Calculated properties

1. La8Rh5Ag [No. 82], iridium-on-rhodium substitution (site 2 of 2), 1 out of 10: r²SCAN unit-cell edge length a 9.169 Å, c-axis lattice parameter 8.898 Å, avg. dopant–NN distance (4 neighbors) 2.847 Å, change in average atomic volume 0.018 %
2. RbLuO2 [No. 194], (11-20) slab, slab thickness = 6.8 Å: HSE valence band maximum below the vacuum level 3.78 eV
3. BaZrAs2O8 [No. 12], yttrium-on-barium substitution, 1 out of 4: N12 theoretical widest gap in the density of states around EF 3.615 eV, theoretical E_LUMO − E_HOMO 0.000 eV
4. MgSc2Ir [No. 123], (110) slab, slab thickness = 8.8 Å: TM (remark: doubtful: it includes the strain energy of another functional's geometry) specific surface energy 1.40 J m⁻²
5. Zr3CuAl3Si2 [No. 157]: TM (remark: doubtful: the average over energy may be far from the value at the Fermi level itself, and can even change the other way) DOS within ~0.4 eV of EF 0.395 states/eV per atom
6. NdSc3O8 [Cm]: HSE (remark: doubtful: it includes the strain energy of another functional's geometry) ΔH_mix relative to ScO2 (C2/m) and NdO2 (C2/m) 59.60 meV/atom
7. Mg2HfO4 [No. 12], (100) slab, slab thickness = 15.8 Å: r²SCAN theoretical minimum direct band gap 4.610 eV
8. MgMn2Cl6 [No. 12]: HSE (remark: not the ground state) theoretical energy gap 4.66 eV
9. ordered MgSe0.75S0.25 [No. 215]: GGA-PBEsol bulk elastic modulus 50 GPa
10. In2Sn5 [No. 71], (100) slab, slab thickness = 8.5 Å: GGA-PBEsol WF 4.06 eV
11. SrPo [No. 225], (001) slab, slab thickness = 10.1 Å: GGA-PBEsol valence band maximum below the vacuum level 4.35 eV
12. thortveitite (Sc2Si2O7) [No. 12], lead-on-scandium substitution, 16.7% Pb substitution: r²SCAN-L total spin magnetic moment of the cell 1 μB, highest spin moment of any atom 0.272 μB
13. Y2RhPt5 [No. 55], neutral platinum-on-rhodium antisite defect, 32-site supercell: HSE03 DOS within ~0.4 eV of EF 0.644 states/eV per atom
14. Zr8Au [No. 139], (001) slab, slab thickness = 4.2 Å: HSE (remark: doubtful: it includes the strain energy of another functional's geometry) specific surface energy 1.41 J m⁻²
15. Cd3Zn2Te3Se2 [No. 8]: HSE bulk elastic modulus 46 GPa
16. chalcopyrite ZnSnP2, titanium-on-zinc substitution, 1 out of 8: HSE (remark: doubtful) theoretical widest gap in the density of states around EF 0.885 eV [experimental value: undoped ZnSnP2 (chalcopyrite, I-42d): band gap 1.66 eV (at Γ)]
17. KCdSbCl6 [P312]: HSE unit-cell edge length a 6.915 Å, c-axis lattice parameter 6.919 Å
18. MnBiVO5 [P-1]: r²SCAN highest spin moment of any atom 4.241 μB
19. InAl3As3Sb [No. 5], neutral arsenic-on-aluminum antisite defect (next to 2 As and 2 Sb), 48-site supercell: DD-RSH-CAM theoretical widest gap in the density of states around EF 0.560 eV, theoretical E_LUMO − E_HOMO 0.506 eV
20. BaCoTe2O8 [No. 12], (100) slab, slab thickness = 12.7 Å: HLE16 total magnetic moment per atom 0.26 Bohr magnetons per atom
21. Ti10CuSb5 [No. 5], neutral missing titanium atom (6-fold site), 32-site supercell: HSE DOS within ~0.4 eV of EF 0.569 states/eV per atom
22. Ca2NF [No. 227], (001) slab, slab thickness = 4.9 Å: GGA-PBEsol theoretical minimum direct band gap 1.181 eV
23. MgIn2Se4 [No. 82], mercury-on-indium substitution (site 1 of 2), 1 out of 10: r²SCAN unit-cell edge length a 5.891 Å, c-axis lattice parameter 11.62 Å, avg. dopant–NN distance (4 neighbors) 2.661 Å, change in average atomic volume -0.233 %
24. Mo2GaC MAX phase [P63/mmc]: HSE DOS within ~0.4 eV of EF 0.442 states/eV per atom
25. KHfBr3 [No. 194]: HSE DOS within ~0.4 eV of EF 0.280 states/eV per atom
26. In2Bi2Te5 [No. 164], tin-on-indium substitution, 1 out of 8: LDA (remark: doubtful) DOS within ~0.4 eV of EF 0.344 states/eV per atom
27. NiZn2Al6 [No. 189], (10-10) slab, slab thickness = 6.0 Å: HSE12s (remark: doubtful: it includes the strain energy of another functional's geometry) specific surface energy 0.87 J m⁻²
28. CaMnF5 [No. 15], zinc-on-manganese substitution, 1 out of 4: HSE (remark: not the ground state; doubtful) theoretical widest gap in the density of states around EF 1.871 eV
29. NbRu2Al [No. 225], silver-on-aluminum substitution, 25% Ag substitution: LDA+SOC DOS within ~0.4 eV of EF 0.565 states/eV per atom
30. K2AlF6 [No. 164], (10-10) slab, slab thickness = 9.7 Å: HSE (remark: doubtful: a missing or small moment may come from starting with too little spin, or none) theoretical energy gap 0.00 eV
31. Mg2WPd9 [No. 123], zinc-on-magnesium substitution, 1 out of 8: HISS DOS within ~0.4 eV of EF 0.334 states/eV per atom
32. RuSn8 [P-62m]: MACE-MPA-0 (machine-learned potential) bulk elastic modulus 57 GPa